dissociation of adsorbed MoOCl4 into adsorbed MoCl4 and O on H-covered, Si-terminated tetragonal MoSi2(112) (7.3 H nm⁻²), 1.24 nm² cell by harmonic transition-state theory on RPBE//rev-vdW-DF2 (remark: the layer rearranges into a higher form than its reference, and a lower one may exist; the barrier may be too high, as the path starts above the reactants' lowest state; the surface itself rearranges; may be too fast, as any rise to the separated fragments isn't counted) → log10(k_1/s⁻¹), forward step, T = 200 °C -3.9, log10(k_1/s⁻¹), forward step, T = 300 °C -1.1, log10(k_1/s⁻¹), forward step, T = 400 °C 0.8
the reaction Ir(acac)3* → Ir(CH3C(O)CC(CH3)O)(acac)2* + H* on Ir(111) precovered with 3.7 CH3 per nm², 1.61 nm² cell, acac: acetylacetonate by harmonic transition-state theory on r2SCAN+rVV10//rev-vdW-DF2 (remark: the same calculation in rev-vdW-DF2 missed its lab check on clean surfaces' barriers; may be too fast, as any rise to the separated fragments isn't counted) → log10(k_1/s⁻¹), forward step, T = 200 °C 10.1, log10(k_1/s⁻¹), forward step, T = 300 °C 10.7, log10(k_1/s⁻¹), forward step, T = 400 °C 11.2
elementary step Mo(C6H6)(CO)3* → Mo(CO)3* + C6H6* over Mo(110) in the presence of 9.1 preadsorbed NH species per nm², 1.75 nm² cell by harmonic transition-state theory on RPBE//rev-vdW-DF2 (remark: the layer rearranges into a lower form than its reference; counts from the reactant's rearranged layer; the top may be too high, as its layer is in a higher form than the reactant's; only an estimate, as no saddle converged; may be too fast, as any rise to the separated fragments isn't counted) → log10(k_1/s⁻¹), forward step, T = 200 °C -4.7, log10(k_1/s⁻¹), forward step, T = 300 °C -1.3, log10(k_1/s⁻¹), forward step, T = 400 °C 1.1
reaction HfCp(NH)Cl3* + H* → HfCp(NH)Cl2* + HCl* on Hf/N-terminated HfN(100) by harmonic transition-state theory on optB88-vdW//rev-vdW-DF2 (remark: the same calculation in rev-vdW-DF2 missed its lab check on barriers; only an estimate, as no saddle converged; a reactant or product has no intact minimum) → log10 of the forward rate constant in site⁻¹ s⁻¹ at 200 °C and unit coverages -24.4, log10 of the forward rate constant in site⁻¹ s⁻¹ at 300 °C and unit coverages -17.7, log10 of the forward rate constant in site⁻¹ s⁻¹ at 400 °C and unit coverages -13.0
surface reaction CH3CH2OH* → CH3CH2O* + H* over Ru(0001) at a chd coverage of 1.9 per nm², 1.59 nm² cell, chd: 1,3-cyclohexadiene by harmonic transition-state theory on optB88-vdW//rev-vdW-DF2 (remark: the same calculation in rev-vdW-DF2 missed its lab check on clean surfaces' barriers) → log10(k_1/s⁻¹), forward step, T = 200 °C 8.5, log10(k_1/s⁻¹), forward step, T = 300 °C 9.2, log10(k_1/s⁻¹), forward step, T = 400 °C 9.8, common logarithm of the rate constant of the back reaction in s⁻¹ per site, at 300 °C and unit coverages 3.7
the reaction CH3N(CH)CH2* → CH3NCH2* + CH* on Pt(111) by harmonic transition-state theory on optB88-vdW//rev-vdW-DF2 (remark: the same calculation in rev-vdW-DF2 missed its lab check on barriers) → log10(k_1/s⁻¹), forward step, T = 200 °C -0.5, log10(k_1/s⁻¹), forward step, T = 300 °C 1.8, log10(k_1/s⁻¹), forward step, T = 400 °C 3.4, common logarithm of the rate constant of the back reaction in s⁻¹ per site, at 300 °C and unit coverages 1.5
reaction Rh(acac)(CO)2* → Rh(CH3C(O)CHC(CH2)O)(CO)2* + H* on Rh(100), acac: acetylacetonate by harmonic transition-state theory on r2SCAN+rVV10//rev-vdW-DF2 (remark: the same calculation in rev-vdW-DF2 missed its lab check on barriers) → log10(k_1/s⁻¹), forward step, T = 200 °C 9.1, log10(k_1/s⁻¹), forward step, T = 300 °C 9.9, log10(k_1/s⁻¹), forward step, T = 400 °C 10.4, common logarithm of the rate constant of the back reaction in s⁻¹ per site, at 300 °C and unit coverages 6.5, base-10 logarithm of the reactive sticking coefficient at 300 °C 0.0
reaction Ti(CH3)2Cp2* + H* → Ti(CH3)2(Cp)* + CpH* on Si-terminated C54-TiSi2(111) precovered with 13.2 H per nm², 1.82 nm² cell by harmonic transition-state theory on RPBE//rev-vdW-DF2 (remark: the surface itself rearranges; the layer rearranges into a lower form than its reference; the layer has a lower arrangement that the search missed; the search may have missed a lower arrangement of the layer; may include a further rebuilding of the surface; only an estimate, as no saddle converged; may be too fast, as any rise to the separated fragments isn't counted) → log10 of the forward rate constant in site⁻¹ s⁻¹ at 200 °C and unit coverages -3.5, log10 of the forward rate constant in site⁻¹ s⁻¹ at 300 °C and unit coverages -0.5, log10 of the forward rate constant in site⁻¹ s⁻¹ at 400 °C and unit coverages 1.6
reaction Al(C2H5)3Cl* + ZrCp2Cl* → Zr(C2H5)Cp2Cl* + Al(C2H5)2Cl* on Al-terminated D023-ZrAl3(110) by harmonic transition-state theory on r2SCAN+rVV10//rev-vdW-DF2 (remark: the same calculation in rev-vdW-DF2 missed its lab check on barriers; the path's real top is probably higher; only an estimate, as no saddle converged) → log10 of the forward rate constant in site⁻¹ s⁻¹ at 200 °C and unit coverages -0.5, log10 of the forward rate constant in site⁻¹ s⁻¹ at 300 °C and unit coverages 1.8, log10 of the forward rate constant in site⁻¹ s⁻¹ at 400 °C and unit coverages 3.5, common logarithm of the rate constant of the back reaction in s⁻¹ per site, at 300 °C and unit coverages 1.8
the reaction CH2C(CH)CH2* → CH2C(C)CH2* + H* on Al/Ru-terminated RuAl(110) by harmonic transition-state theory on rev-vdW-DF2 (remark: this method missed its lab check on barriers) → log10(k_1/s⁻¹), forward step, T = 200 °C 7.7, log10(k_1/s⁻¹), forward step, T = 300 °C 8.6, log10(k_1/s⁻¹), forward step, T = 400 °C 9.3, common logarithm of the rate constant of the back reaction in s⁻¹ per site, at 300 °C and unit coverages 7.1
reaction Cu(dmap)* + H* → Cu* + Hdmap* on Al/Cu-terminated θ-CuAl2(101), Hdmap: 1-dimethylamino-2-propanol, dmap: 1-dimethylamino-2-propoxide by harmonic transition-state theory on RPBE//rev-vdW-DF2 (remark: the surface itself rearranges; only an estimate, as no saddle converged) → log10 of the forward rate constant in site⁻¹ s⁻¹ at 200 °C and unit coverages -1.9, log10 of the forward rate constant in site⁻¹ s⁻¹ at 300 °C and unit coverages 0.9, log10 of the forward rate constant in site⁻¹ s⁻¹ at 400 °C and unit coverages 2.8, common logarithm of the rate constant of the back reaction in s⁻¹ per site, at 300 °C and unit coverages 7.5
the reaction CH2CHCH2* → CH2CHCH* + H* on Ni-terminated δ-Ni2Si(100) (axes b < a < c) precovered with 5.7 SiCl per nm², 1.05 nm² cell by harmonic transition-state theory on r2SCAN+rVV10//rev-vdW-DF2 (remark: the same calculation in rev-vdW-DF2 missed its lab check on clean surfaces' barriers; the layer rearranges into a higher form than its reference, and a lower one may exist) → log10(k_1/s⁻¹), forward step, T = 200 °C -0.2, log10(k_1/s⁻¹), forward step, T = 300 °C 2.2, log10(k_1/s⁻¹), forward step, T = 400 °C 3.8, common logarithm of the rate constant of the back reaction in s⁻¹ per site, at 300 °C and unit coverages 5.4